reaction Ru(EtCp)2* + O* → Ru(cyclo[C(CHCH3)CHCHCHCH])(EtCp)* + OH* on Ru(0001) / rev-vdW-DF2 (remark: this method puts whole depositions too far uphill) / reaction energy with each species adsorbed separately: -1.30 eV
clean Mo(110) surface, reaction GaCl3 → GaCl2* + Cl* at a full inhibitor layer of (dimethylamino)trimethylsilane (bound by SiMe3(NMe2) → SiC5H14N* + ½ H2; 2.0 per nm²), supercell area of 1.54 nm² / rev-vdW-DF2//r²SCAN+rVV10 (remark: not checked against measurements; other bonds change too; the inhibitors move aside, over an unknown barrier) / ΔE, separated reactants → adsorbed products: -4.11 eV